Simulation summary

Within LDA, ScGaLu2O6 [P-6m2] is found to have a mean electron effective mass of 0.83 m_e. Within r2SCAN, AlGa2ScO6 [P-6m2] is found to have a mean electron effective mass of 0.30 m_e. Within PBEsol, Sc3InYN5 [R3m] is found to have a mean electron effective mass of 0.35 m_e. CdMgZn2Se4 [P-42m] (+2.4% biaxial strain in the (110) plane, other dimensions held) was studied in SCAN, where its mean electron effective mass equals 0.13 m_e. Zn4TeSe3 [P-43m] was studied in LDA, where its mean electron effective mass equals 0.06 m_e. A nanosheet of SbNbC2 (-2.4% uniaxial strain in its plane, at right angles to a shortest lattice vector) was studied in PBEsol, where its mean electron effective mass equals 0.25 m_e. Within PBE, TiZrCa2O6 [P4mm] is found to have a mean electron effective mass of 0.78 m_e. Within PBEsol, PbTeO3 [P2_1/m] (remark: doubtful) is found to have a mean electron effective mass of 0.78 m_e. Zn2Mg5S7 [Immm] was studied in vdW-DF-cx, where its mean electron effective mass equals 0.45 m_e. SnSi7C8 [P3m1] was studied in PBE+D3, where its mean electron effective mass equals 0.39 m_e. Ti2CaBaO6 [Fm-3m] (+1.5% biaxial strain in the (111) plane, other dimensions held) was studied in r2SCAN (remark: doubtful: the result may have an error that comes from the set-up or the analysis), where its mean electron effective mass equals 0.64 m_e. ZnSiO3 [R32] (+3% uniaxial strain along [11-20]) was studied in PBEsol, where its mean electron effective mass equals 0.31 m_e. Within PBE, ZrPbO3 [Amm2] (-0.8% uniaxial strain along [100]) is found to have a mean electron effective mass of 0.36 m_e. Within PBE, SnSiGe2O8 [P2/m] (+2.25% shear strain between [001] and [010]) is found to have a mean electron effective mass of 0.24 m_e. Within PBEsol, SiGe [C2/c] (at 1.5 GPa) (remark: doubtful) is found to have a mean electron effective mass of 0.26 m_e. Within mBJ, Sn3HfO8 [C222] (-0.75% biaxial strain in the (001) plane) is found to have a mean electron effective mass of 0.42 m_e. Within rev-vdW-DF2, Ga2AlB3N6 [R3] (at 3 GPa) is found to have a mean electron effective mass of 0.42 m_e. Within PBEsol, AlGa3O6 [Cm] is found to have a mean electron effective mass of 0.27 m_e. TiCu2Cs2Se4 [P4_2/mcm] (at 2 GPa) was studied in PBE, where its mean electron effective mass equals 0.75 m_e. Within PBEsol, CuLiS [P6_3/mmc] (+3% biaxial strain in the (0001) plane) is found to have a mean electron effective mass of 0.12 m_e. Within r2SCAN+D3(BJ)-ATM, In3BiSeTe5 [Cm] is found to have a mean electron effective mass of 0.36 m_e. Within PBEsol, ZnCdTe2 [R3m] is found to have a mean electron effective mass of 0.07 m_e. Ge3Si3N8 [Pm] was studied in PBEsol, where its mean electron effective mass equals 0.38 m_e. GeSi3C3Sn [C2] (+4.5% biaxial strain in the (001) plane) was studied in SCAN, where its mean electron effective mass equals 0.22 m_e.